Computed values

Q: What does PET-MAD-S 1.6 (machine-learned potential) give for LuNbSe6 (Pm, monoclinic) (remark: doubtful: it includes the strain energy of another functional's geometry)?
A: The formation energy is -0.95 eV/atom.

Q: What does MACE-MPA-0 (machine-learned potential) give for an ultrathin sheet of orthorhombic GeS (Pnma, orthorhombic) (1 monolayer) (remark: doubtful: it includes the strain energy of another functional's geometry)?
A: The formation energy is -0.24 eV/atom.

Q: What does vdW-DF give for In2Ga3AlAs6 (Cm) (remark: doubtful: it includes the strain energy of another functional's geometry)?
A: The formation energy is -0.28 eV/atom.

Task: estimate the SevenNet-0+D3(BJ) (machine-learned potential) result for SbSeI (Pnma, orthorhombic).
Answer: formation energy -0.50 eV/atom
In the lab, it shows a formation enthalpy of -22.3 kcal/mol (vapour pressure measurement).

Task: estimate the RPBE result for PdNi (P-6m2) (remark: doubtful: it includes the strain energy of another functional's geometry).
Answer: formation energy 0.08 eV/atom

Task: estimate the GGA-PBE result for CoCu2 (P-3m1).
Answer: formation energy 0.10 eV/atom

Q: What does GGA-PBEsol give for Pb3C2Sn (C2221, orthorhombic)?
A: The formation energy is 1.25 eV/atom.

Task: estimate the LDA result for Li2ClF (P4/mmm, tetragonal).
Answer: formation energy -2.41 eV/atom

Q: What does rev-vdW-DF2 give for ordered Sn0.5Ge0.5S (Pmc21, orthorhombic) (remark: doubtful: it includes the strain energy of another functional's geometry)?
A: The formation energy is -0.48 eV/atom.

Q: What does GGA-PBE give for InGa7Al2As10 (Pm, monoclinic)?
A: The formation energy is -0.35 eV/atom.

Q: What does r²SCAN give for Sn2PtS4Se2 (P3m1, trigonal) (remark: doubtful: it includes the strain energy of another functional's geometry)?
A: The formation energy is -0.44 eV/atom.

Q: What does GGA-PBE give for RuAl2 (I4/mmm, tetragonal) (remark: doubtful: it includes the strain energy of another functional's geometry)?
A: The formation energy is -0.66 eV/atom.

Task: estimate the PET-OMAD-S (machine-learned potential) result for ordered NbAs0.5P0.5 (Imm2, orthorhombic).
Answer: formation energy -0.92 eV/atom

Task: estimate the r2SCAN+rVV10 result for an ultrathin sheet of Ni2SbTe2 (P63/mmc, hexagonal) (1 monolayer) (remark: doubtful: it includes the strain energy of another functional's geometry).
Answer: formation energy -0.21 eV/atom

Task: estimate the optB88-vdW result for Fe2PtNi (Pmmm, orthorhombic) (remark: doubtful: it includes the strain energy of another functional's geometry).
Answer: formation energy -0.12 eV/atom

Q: What does GGA-PBEsol give for MoSiC2 (P3m1)?
A: The formation energy is 0.29 eV/atom.

Task: estimate the LDA result for an ultrathin sheet of TlIn2I3.
Answer: formation energy -0.66 eV/atom

Q: What does r²SCAN give for Cs2Rb3KBr6 (Cmmm, orthorhombic)?
A: The formation energy is -2.06 eV/atom.

Task: estimate the PET-OMAD-S (machine-learned potential) result for TaW3C4 (Pm-3m, cubic).
Answer: formation energy 0.00 eV/atom

Q: What does GGA-PBEsol give for Sn2Si5C (P-42m, tetragonal)?
A: The formation energy is 0.36 eV/atom.

Task: estimate the GGA-PBEsol result for Ge2SiN4 (P21/m, monoclinic).
Answer: formation energy -0.62 eV/atom

Q: What does GGA-PBE give for Ca2HfGeO6 (Fm-3m)?
A: The formation energy is -2.78 eV/atom.

Task: estimate the LDA result for AgGaNBr (R3m, rhombohedral) (remark: doubtful: it includes the strain energy of another functional's geometry).
Answer: formation energy -0.36 eV/atom

Task: estimate the PET-OMAD-S (machine-learned potential) result for LaCu2Sn2 (P4/nmm).
Answer: formation energy -0.48 eV/atom

Q: What does MACE-MPA-0 (machine-learned potential) give for Ag2ReTcO8 (I-4, tetragonal)?
A: The formation energy is -1.32 eV/atom.

Q: What does MACE-MPA-0 (machine-learned potential) give for DyNbO4 (P2/c, monoclinic)?
A: The formation energy is -3.29 eV/atom.

Task: estimate the r²SCAN result for WO2 (R3m, rhombohedral) (remark: doubtful: it includes the strain energy of another functional's geometry).
Answer: formation energy -2.05 eV/atom
In the lab, WO2 (monoclinic, P21/c) shows a formation enthalpy of -589.5 kJ/mol, or -2.037 eV/atom (298 K).

Q: What does MACE-MPA-0 (machine-learned potential) give for a sheet of TiSnSe4 (P21/m) (1 layer) (remark: doubtful: it includes the strain energy of another functional's geometry)?
A: The formation energy is -0.70 eV/atom.

Task: estimate the PET-MAD-S 1.6+D3(BJ) (machine-learned potential) result for ordered Bi2S1.5Te1.5 (Cm, monoclinic).
Answer: formation energy -0.37 eV/atom

Task: estimate the SevenNet-0+D3(BJ) (machine-learned potential) result for an ultrathin sheet of BiSbSe2Te (P2/m, monoclinic) (1 monolayer).
Answer: formation energy -0.20 eV/atom

Task: estimate the GGA-PBEsol result for InBAl2Sb3P (Amm2, orthorhombic).
Answer: formation energy 0.06 eV/atom

Task: estimate the PET-OMat-S (machine-learned potential) result for Ag3Au (P-3m1, trigonal).
Answer: formation energy -0.03 eV/atom